DFT results

We ran r2SCAN+rVV10//rev-vdW-DF2 on CHOH on Ru(0001) at an initial Cp coverage of 1.9 nm⁻² (1.59 nm² cell) (remark: the same calculation in rev-vdW-DF2 missed its lab check on clean surfaces; an adsorbed state may be short-lived; the clean surface's cell may differ in width) and found that its adsorption energy difference from the bare surface (positive if weaker) is 0.06 eV.
When HCl adsorbed on Rh(111) precovered with 6.0 I per nm² (1.01 nm² cell) is calculated with RPBE//rev-vdW-DF2 (remark: the same calculation in rev-vdW-DF2 missed its lab check on clean surfaces; it binds differently on the clean surface), the adsorption energy difference from the bare surface (positive if weaker) is -0.05 eV.
We ran RPBE//rev-vdW-DF2 on COOH on Mo(110) at an initial Cp coverage of 2.3 nm⁻² (1.75 nm² cell) (remark: the same calculation in rev-vdW-DF2 missed its lab check on clean surfaces; the clean surface's cell may differ in width) and found that its adsorption energy difference from the bare surface (positive if weaker) is 0.12 eV.
We ran RPBE//rev-vdW-DF2 on Al(C$_{2}$H$_{5}$)$_{3}$(ads) on θ-CuAl$_{2}$(001) (Al-term., 8.2 Cl/nm² preadsorbed) (1.46 nm² cell) (remark: the same calculation in rev-vdW-DF2 missed its lab check on clean surfaces; the surface itself rearranges; it binds differently on the clean surface) and found that its adsorption energy difference from the bare surface (positive if weaker) is 0.35 eV.
We ran rev-vdW-DF2 on CH2CHCH2 adsorbed on Ir(111) precovered with 3.7 CH3C per nm² (1.61 nm² cell) (remark: this method missed its lab check on clean surfaces; the clean surface's cell may differ in width) and found that its adsorption energy difference from the bare surface (positive if weaker) is 0.35 eV.
When Al(CH$_{3}$)$_{3}$ coadsorbed with a pre-existing Cp adlayer (1.8 per nm²) on Al/Ni-terminated NiAl(110) (1.64 nm² cell) is calculated with RPBE//rev-vdW-DF2 (remark: the same calculation in rev-vdW-DF2 missed its lab check on clean surfaces; the clean surface's cell may differ in width), the adsorption energy difference from the bare surface (positive if weaker) is -0.15 eV.
When SiH$_{3}$SiHSiH$_{3}$(ads) on CoSi$_{2}$(111) with Si termination and a precoverage of 16.1 Si/nm² (1.12 nm² cell) is calculated with optB88-vdW//rev-vdW-DF2 (remark: the same calculation in rev-vdW-DF2 missed its lab check on clean surfaces; a bond is so stretched that an adsorbate may be little more than its pieces; an adsorbed state may be short-lived), the adsorption energy difference from the bare surface (positive if weaker) is 0.30 eV.